Calculated properties

1. tetragonal NbWAl6 (P4/mmm): PET-OMAD-S (machine-learned potential) ΔEf -0.28 eV/atom
2. monoclinic TiP2O7 (titanium pyrophosphate) (P21): DFT (PBE) ΔEf -2.46 eV/atom
3. monoclinic MnFeGa2F10 (C2/m): DFT (PBEsol) ΔEf -2.51 eV/atom
4. rhombohedral ordered ScAl0.5In0.5O3 (R3): r2SCAN meta-GGA (remark: doubtful: it includes the strain energy of another functional's geometry) ΔEf -3.18 eV/atom
5. CrIBr2, sheet: SevenNet-l3i5 (machine-learned potential) ΔEf -0.79 eV/atom
6. orthorhombic Sc3BiO4S2 (Amm2): WC (remark: doubtful: it includes the strain energy of another functional's geometry) ΔEf -2.47 eV/atom
7. anatase-type tin dioxide (I41/amd): DFT-LDA ΔEf -1.97 eV/atom; vs lab value: SnO2 (P42/mnm): formation enthalpy = -1.995 eV/atom (298 K)
8. Pb3CdSn2Te3Se3 (Amm2): r2SCAN meta-GGA (remark: doubtful: it includes the strain energy of another functional's geometry) ΔEf -0.47 eV/atom